When an ordered monolayer of the carboxylic acid C19H38O2 (R-COOH → RCOO* + ½ H2, R = octadecyl) on adsorbate-free Nb(110) surface (3.72 molecules per nm², 2 per cell) is calculated with optB88-vdW on rev-vdW-DF2 geometries (remark: not checked against measurements; noisy by about 0.05 eV), the work function Φ of the uncoated substrate is 4.70 eV.
We ran optB88-vdW on rev-vdW-DF2 geometries on an ordered monolayer of the phosphonic acid C7H9O3P (R-PO(OH)2 → RPO3H* + ½ H2, R = benzyl) on adsorbate-free Ir(111) surface (5.24 molecules per nm², 2 per cell) (remark: not checked against measurements; noisy by about 0.05 eV) and found that its work function Φ of the uncoated substrate is 5.77 eV.
When an ordered monolayer of the carboxylic acid C5H10O2 (R-COOH → RCOO* + ½ H2, R = butyl) on adsorbate-free Al(111) surface (3.63 molecules per nm², 1 per cell) is calculated with BEEF-vdW on rev-vdW-DF2 geometries (remark: not checked against measurements), the work function Φ of the uncoated substrate is 4.29 eV.
When an ordered monolayer of the thiol C8H18S (R-SH → RS* + ½ H2, R = octyl) on bare β-Mo2N(001) (3.69 molecules per nm², 2 per cell) is calculated with BEEF-vdW on rev-vdW-DF2 geometries (remark: not checked against measurements; r2SCAN+rVV10's magnetism here may be an artefact), the work function Φ of the uncoated substrate is 4.06 eV.
When an ordered monolayer of the thiol C12H26S (R-SH → RS* + ½ H2, R = dodecyl) on bare CoSi2(111), ending in a Si-Co-Si trilayer (3.28 molecules per nm², 2 per cell) is calculated with optB88-vdW on rev-vdW-DF2 geometries (remark: not checked against measurements; noisy by about 0.05 eV), the work function Φ of the uncoated substrate is 5.32 eV.
We ran r2SCAN+rVV10 on rev-vdW-DF2 geometries on an ordered monolayer of the phosphonic acid C18H39O3P (R-PO(OH)2 → RPO3H* + H*, R = octadecyl, H* on a surface anion) on bare RuO2(110) (5.1 molecules per nm², 2 per cell) (remark: not checked against measurements; r2SCAN+rVV10's magnetism here may be an artefact) and found that its work function Φ of the uncoated substrate is 5.61 eV.
We ran r2SCAN+rVV10 on rev-vdW-DF2 geometries on an ordered monolayer of the carboxylic acid C13H26O2 (R-COOH → RCOO* + ½ H2, R = dodecyl) on adsorbate-free Ti(0001) surface (3.85 molecules per nm², 2 per cell) (remark: not checked against measurements; r2SCAN+rVV10's magnetism here may be an artefact) and found that its work function Φ of the uncoated substrate is 4.62 eV.
We ran BEEF-vdW on rev-vdW-DF2 geometries on an ordered monolayer of the thiol C18H38S (R-SH → RS* + ½ H2, R = octadecyl) on adsorbate-free Cu(110) surface (3.72 molecules per nm², 1 per cell) (remark: not checked against measurements) and found that its work function Φ of the uncoated substrate is 4.66 eV.